Computed values

compound	symmetry	theory	result	experiment
ordered Hf0.75Zr0.25Co	R-3m, #166	DFT-r2SCAN	states at Fermi level with spin-orbit coupling 0.38 per eV per atom; cohesive energy with spin-orbit coupling 5.67 eV/atom	-
Hf2GaSb3	P-4m2, #115	DFT-r2SCAN	states at Fermi level with spin-orbit coupling 0.37 per eV per atom	-
Cu2AuGa	Pmmn, #59	DFT-r2SCAN	states at Fermi level with spin-orbit coupling 0.30 per eV per atom	-
La2W2N5	P4/mmm, #123	DFT-r2SCAN	states at Fermi level with spin-orbit coupling 0.21 per eV per atom; cohesive energy with spin-orbit coupling 6.42 eV/atom	-
Fe2RhPt	P4/mmm, #123	DFT-r2SCAN	states at Fermi level with spin-orbit coupling 0.51 per eV per atom; cohesive energy with spin-orbit coupling 5.17 eV/atom	-
NbWMo	C2/m, #12	DFT-r2SCAN	states at Fermi level with spin-orbit coupling 0.46 per eV per atom	-
BaSrZn2Sn2	P-3m1	DFT-r2SCAN	states at Fermi level with spin-orbit coupling 0.17 per eV per atom	-
MgMn2Pt9	P4/mmm, #123	DFT-r2SCAN	states at Fermi level with spin-orbit coupling 0.79 per eV per atom; cohesive energy with spin-orbit coupling 5.07 eV/atom	-
Ca5AuGa4	P4/mmm, #123	DFT-r2SCAN	states at Fermi level with spin-orbit coupling 0.44 per eV per atom	-
K2Pt3PuO12	R-3m, #166	DFT-r2SCAN	states at Fermi level with spin-orbit coupling 0.15 per eV per atom	-
La2IrSi	Amm2, #38	DFT-r2SCAN	states at Fermi level with spin-orbit coupling 0.87 per eV per atom; cohesive energy with spin-orbit coupling 5.51 eV/atom	-
Ba2LaPtO6	Fm-3m, #225	DFT-r2SCAN	states at Fermi level with spin-orbit coupling 0.44 per eV per atom	-
tantalum trialuminide (TaAl3)	I4/mmm, #139	DFT-r2SCAN	states at Fermi level with spin-orbit coupling 0.35 per eV per atom; cohesive energy with spin-orbit coupling 4.85 eV/atom	TaAl3 (DO22, I4/mmm): cohesive energy 4.79 eV per atom (derived from heat of formation)
Sr2Rh3PtGe4	P-4m2, #115	DFT-r2SCAN	states at Fermi level with spin-orbit coupling 0.67 per eV per atom	-
Y6SnAs3S2	C2/m, #12	DFT-r2SCAN	states at Fermi level with spin-orbit coupling 0.23 per eV per atom	-
SrSn	Cmcm, #63	DFT-r2SCAN	states at Fermi level with spin-orbit coupling 0.37 per eV per atom	-
Au3GaAl	Pmmn, #59	DFT-r2SCAN	states at Fermi level with spin-orbit coupling 0.24 per eV per atom	-
D0a NbPt3	-	DFT-r2SCAN	states at Fermi level with spin-orbit coupling 0.57 per eV per atom; cohesive energy with spin-orbit coupling 6.15 eV/atom	-
BaHfSb2	R-3m, #166	r2SCAN+rVV10	states at Fermi level with spin-orbit coupling 0.18 per eV per atom	-
Hf4AlAs	I422, #97	DFT-r2SCAN	states at Fermi level with spin-orbit coupling 0.33 per eV per atom	-
Ti2Mn2Sn	Cmmm, #65	DFT-r2SCAN	states at Fermi level with spin-orbit coupling 0.75 per eV per atom	-
Ta4W3Cr	P4/mmm, #123	DFT-r2SCAN	states at Fermi level with spin-orbit coupling 0.75 per eV per atom; cohesive energy with spin-orbit coupling 7.08 eV/atom	-
Mg2AuIn2	I4/mmm, #139	DFT-r2SCAN	states at Fermi level with spin-orbit coupling 0.35 per eV per atom	-
TmPtGa	Pnma, #62	DFT-r2SCAN	states at Fermi level with spin-orbit coupling 0.41 per eV per atom	-